Q: What does HSE06 give for a double perovskite La2CoPtO6(010) slab (film thickness 11.6 Å)?
A: The ionization potential is 5.82 eV.